At the HISS level, N vacancy close to the GaN(0001)/HfO₂ interface (3.5 Å into the GaN from interface 2 (N-face (000-1) GaN against HfO₂), site bonded to 4 Ga) (remark: one site in one model; the same calculation in HSE06 missed its lab check) shows a thermodynamic charge transition level ε(+3/+1) referenced to the GaN valence band maximum of 1.22 eV and a thermodynamic charge transition level ε(+1/-1) referenced to the GaN valence band maximum of 3.71 eV.
According to HISS, N vacancy close to the GaN(0001)/Al₂O₃ interface (0.9 Å deep in GaN, interface 2, N-face (000-1) GaN/Al₂O₃) (remark: one site in one model; a metastable level in HSE06; a lower state of another sort isn't counted; the same calculation in HSE06 missed its lab check) has a thermodynamic charge transition level ε(+3/+2) referenced to the GaN valence band maximum of 1.19 eV.